Calculated properties

At the PET-MAD-S 1.6 (machine-learned potential) level, C54 TiGe2 (Fddd) (biaxially strained by -1% in the (001) plane) shows a frequency of the lowest Γ-point optical mode (negative values denote imaginary frequencies) of 81.20 cm⁻¹. According to HSE06 hybrid DFT, SrHSI (P6_3mc) (using the SrHSBr cell parameters) has a frequency of the lowest Γ-point optical mode (negative values denote imaginary frequencies) of 24.07 cm⁻¹. At the GGA-PBEsol level, LaPtSi (I41md) (-1% biaxial strain in the (001) plane) shows a frequency of the lowest Γ-point optical mode (negative values denote imaginary frequencies) of 71.01 cm⁻¹. At the GGA-PBEsol level, LaSc2In3 (P4/mmm) (using the LaY2In3 cell parameters) shows a frequency of the lowest Γ-point optical mode (negative values denote imaginary frequencies) of 59.27 cm⁻¹. At the rev-vdW-DF2 level, HfSn2S6 (P-3m1) shows a frequency of the lowest Γ-point optical mode (negative values denote imaginary frequencies) of 25.54 cm⁻¹. At the vdW-DF-C09 level, SrCaSb (I4/mmm) (P = 8 GPa) shows a frequency of the lowest Γ-point optical mode (negative values denote imaginary frequencies) of 67.19 cm⁻¹. At the HSE06 hybrid DFT level, HfSc2B6 (P6/mmm) shows a frequency of the lowest Γ-point optical mode (negative values denote imaginary frequencies) of 224.5 cm⁻¹. According to HSE06 hybrid DFT, RhAl3 (P6_3/mmc) has a frequency of the lowest Γ-point optical mode (negative values denote imaginary frequencies) of 88.67 cm⁻¹. At the WC level, Rb2AuF (Cmcm) shows a frequency of the lowest Γ-point optical mode (negative values denote imaginary frequencies) of -62.32 cm⁻¹. According to GGA-PBEsol, NaHSe (P2_1/m) has a frequency of the lowest Γ-point optical mode (negative values denote imaginary frequencies) of 45.29 cm⁻¹, a direction-averaged optical dielectric constant of 4.096 and a long-wavelength refractive index n_∞ averaged over polarisation directions of 2.024. According to DFT-LDA, Cd2OS (P3m1) (P = 1 GPa) has a frequency of the lowest Γ-point optical mode (negative values denote imaginary frequencies) of 34.01 cm⁻¹. At the optB88-vdW level, Hf3S3SeTe2 (P31m) shows a frequency of the lowest Γ-point optical mode (negative values denote imaginary frequencies) of 54.71 cm⁻¹. At the GGA-PBEsol level, Cs2Al2Sb2S (C2/m) shows a frequency of the lowest Γ-point optical mode (negative values denote imaginary frequencies) of 42.93 cm⁻¹. At the DFT-LDA level, AgAuCl4 (C2/c) shows a frequency of the lowest Γ-point optical mode (negative values denote imaginary frequencies) of 34.95 cm⁻¹. At the PET-OMat-S (machine-learned potential) level, NbTi3Sb2P2 (P3m1) shows a frequency of the lowest Γ-point optical mode (negative values denote imaginary frequencies) of 92.70 cm⁻¹. According to HSE06 hybrid DFT, Ba2IrZnO6 (Fm-3m) (P = 12 GPa) (remark: not the ground state) has a frequency of the lowest Γ-point optical mode (negative values denote imaginary frequencies) of 133.5 cm⁻¹.